Computed values

According to PBEsol, titanium at the coincidence-site-lattice interface between copper (111) and tantalum-terminated rock-salt TaN(111) (A = 0.72 nm² per solute, coincidence lattice of 13:9 surface meshes, azimuthal rotation 13.9°, TaN strained by -2.3% and -2.3%) (remark: the same calculation in r2SCAN missed its lab check; an idealized interface, with no sites tried inside the TaN; the partner has distorted; the conductor would break within itself first) has a Rice-Wang change in the work of separation per solute atom (negative if embrittling) (solute on the Cu fracture surface) of 0.19 eV.

According to PBEsol, randomly placed Sn atoms on Al sites in RuAl (Pm-3m) (25.0 per 100 lattice sites, or 50% of the Al sites) has a density of 9.82 g/cm³ and a volume change from the perfect crystal with as many sites (uncertain by 0.5 points or more) of 11.5 %.

At the LAK on r2SCAN geometries level, a Ga atom (bonded to 4 O; 3.46 Å from the defect) at interstitial H (charge +1; as a hydroxyl; nearest metals Ga at 2.3 Å, Zn at 2.4 Å, Zn at 2.5 Å, Ga at 2.7 Å and Ga at 2.8 Å) in amorphous ternary oxide containing gallium and zinc in a mole ratio of 1 to 1 (remark: such values missed their lab check; a learned potential made the glass) shows a quadrupole coupling C_Q of ⁷¹Ga of 36.2 MHz.

At the HSE06 level, La on Hf's site in HfZrO4 (Pc) (net spin 2 μB at charge +1 and 1 μB at charge 0) (remark: the same atoms are lower as another defect) shows a mass-weighted displacement ΔQ between the charge states (+1/0) of 3.22 amu^½ Å and a largest displacement of an atom between the charge states (+1/0) of 0.24 Å.

According to transition-state theory with Eckart tunneling on r2SCAN-D4//ωB97X-D3(BJ), the gas-phase protolysis Pt(CH3)3Cp + HI → Pt(CH3)3I + CpH (remark: the same calculation in ωB97M-V missed its lab check on rates) has a log10 of the rate constant in cm³ molecule⁻¹ s⁻¹ (100 °C, high-pressure limit) of -21.0, a log10 of the rate constant in cm³ molecule⁻¹ s⁻¹ (200 °C, high-pressure limit) of -19.5, a log10 of the rate constant in cm³ molecule⁻¹ s⁻¹ (300 °C, high-pressure limit) of -18.6 and a log10 of the rate constant in cm³ molecule⁻¹ s⁻¹ (400 °C, high-pressure limit) of -17.9.

At the r2SCAN+rVV10 level, initially bare 4H-SiC(112̄0) after adsorption of 18.6 H per nm² (1.07 nm² slab cell) (remark: a rebuilt layer, which a real surface needn't reach; from a provisional projection) shows a mean ICOHP of the intact back bonds to Si before the modification (surface C bonded to 1 H of the added atoms) of -8.38 eV and a mean ICOHP of the intact back bonds to Si after the modification (surface C bonded to 1 H of the added atoms) of -7.27 eV.

At the PBEsol level, the band of the bend of CH bonded to two C and Ru (mixed with the skeletal bend at CH bonded to two C and Ru; the 6th highest in wavenumber of 6 such; 5 modes per cell) at the reacting site after the step RuCp2 → Ru(C5H5)* + C5H5* on Ir(111) with 0.25 ML of O in fcc hollows, (2×2) (1.0 nm² per periodic cell) (remark: not checked against measurements; the product may have lower forms) shows an infrared intensity (per cell, field normal to the surface) of 23 km/mol.

At the r2SCAN level, a B–Mn defect pair (B_Ga–Mn_Ga) in GaN (charge 0, C1 symmetry, local vibrational mode: the 9th highest of 9, in a phonon gap) (remark: its lab check passed, but had no case like this) shows a harmonic wavenumber of 416 cm-1 and a harmonic wavenumber (¹⁰B in place of ¹¹B at the defect's B) of 418 cm-1.

At the harmonic transition-state theory on rev-vdW-DF2 level, the reaction Rh(EtCp)(chd)* → Rh(cyclo[CH2CHCHCHCHCH])(EtCp)* + H* on Rh(211) precovered with 7.9 O per nm² (1.78 nm² cell, chd: 1,3-cyclohexadiene) (remark: this method missed its lab check on clean surfaces' barriers; the layer rearranges into a higher form than its reference, and a lower one may exist; an adsorbate's ring lies on the surface, and has nearly left its metal; may be too fast, as any rise to the separated fragments isn't counted) shows a log10 of the forward rate constant in s⁻¹ (200 °C) of 2.4, a log10 of the forward rate constant in s⁻¹ (300 °C) of 4.3 and a log10 of the forward rate constant in s⁻¹ (400 °C) of 5.6.

At the HSE06 level, a Si atom (bonded to 4 Si at 2.43 to 2.51 Å; 1.8 Å from the defect's centre; 3.4 Å into the Si from the interface) at a Si vacancy with added H (charge 0; spin moment 1 μB; 3.0 Å into the Si from the interface) in a stack of model 3 of the SiO₂/Si(001) interface (remark: one small model of the interface; atoms move off their sites) shows an intrinsic-atomic-orbital (IAO) charge of Si (ground state) of -0.10 e.

At the RPBE//r2SCAN+rVV10 level, the reaction ScI* + 2 F* → Sc vacancy + ScF2I(g) at a top Sc atom (originally bonded to 6 F) on sixfold-coordinated site on ScF₃(100) (1.62 nm² slab cell) (remark: not checked against measurements; includes a rearrangement of the surface; the vacancy's form may be peculiar to r2SCAN+rVV10) shows a desorption energy of the etch product of 3.46 eV.

According to r2SCAN+rVV10, a freestanding HfO₂ membrane with (1̄01) faces and 8 cation layers, derived from the monoclinic P21/c polymorph (3 H₂O adsorbed on each surface per 35 Å² cell) (remark: not checked against measurements) has an effective coordination number in cation layer 1 (counted from the surface, mean of both faces) of 6.6, an effective coordination number in cation layer 2 (counted from the surface, mean of both faces) of 6.6, an effective coordination number in cation layer 3 (counted from the surface, mean of both faces) of 6.7 and an effective coordination number in cation layer 4 (counted from the surface, mean of both faces) of 6.7.

According to HSE06 ΔSCF on r2SCAN+rVV10 geometries, an O atom (in C5O5W; bonded to C; 1.7 Å above the adsorbate-free surface's top heavy atom; one of 4 alike) of reacted W(CO)6 (split into C5O5W (on Ge) and CO (on Ge)) on p(2×2) asymmetric-dimer reconstruction of clean Ge(100) (adsorbate coverage of 0.78 per nm²) (remark: its lab check passed, but had no case like this; other products may be lower) has a core-level O 1s binding energy (from the vacuum level of the adsorbate-free surface, calibrated to one measured line) of 537.55 eV.

At the r2SCAN level, S on O's site in α-Al2O3 (R-3c) shows a distance from the S atom to its nearest neighbour, O (charge +5) of 1.53 Å and a displacement of the S atom from the lattice site (charge +5) of 1.37 Å.

At the PBEsol on HSE06 geometries level, an Au–Mn defect pair (Au_Si–Mnᵢ) in Si (charge 0, spin 2, about Cs symmetry, nucleus: Si with 4 Si at 2.32 to 2.36 Å, 4.83 Å from the atom with the most spin) (remark: sensitive to the k-mesh; the isotropic part lacks core polarization) shows an isotropic ²⁹Si hyperfine coupling a of -14.1 MHz and an axial ²⁹Si hyperfine coupling b (A∥ = a + 2b) of -1.70 MHz.

According to r2SCAN, an O atom (bonded to 3 Ga; 3.69 Å from the defect) at an O vacancy holding two H (charge +2; as one H on metal and a hydroxyl; the missing O was bonded to 3 Ga and 1 Zn; nearest metals Ga at 1.8 Å, Ga at 2.0 Å, Ga at 2.4 Å, Zn at 2.7 Å and Ga at 3.5 Å) in amorphous In-Ga-Zn oxide (In:Ga:Zn = 1:4:1) (remark: not checked against measurements; a learned potential made the glass; without the cell's charged background, about 0.2 eV higher per unit of positive charge; with the core hole its sign may differ) has an initial-state O 1s binding-energy shift (relative to its element's mean in the defect-free film) of -0.18 eV and an initial-state O 1s binding-energy shift (relative to the same atom without the defect) of 0.12 eV.